Mg2IrAg in P4/mmm was studied in DFT-r2SCAN, where its elastic shear modulus equals 46.1 GPa, its tensile modulus equals 119 GPa, its Poisson ratio (ν) equals 0.30, its crystal density equals 8.89 g/cm³, its bulk modulus B equals 93.5 GPa and its universal anisotropy equals 2.1. Ba3MgRe2O9 in P-3m1 was studied in DFT-r2SCAN, where its distance between the nearest rhenium and oxygen atoms equals 1.93 Å, its distance between the nearest magnesium and oxygen atoms equals 2.11 Å and its distance between the nearest barium and oxygen atoms equals 2.83 Å. Within DFT-r2SCAN, Al1 Au2 Zn3 in Cmcm is found to have a formation energy from the elements of -0.17 eV atom⁻¹. Zr2VRh5 in Pbam was studied in DFT-r2SCAN, where its distance between the nearest vanadium and rhodium atoms equals 2.54 Å and its distance between the nearest zirconium and rhodium atoms equals 2.69 Å.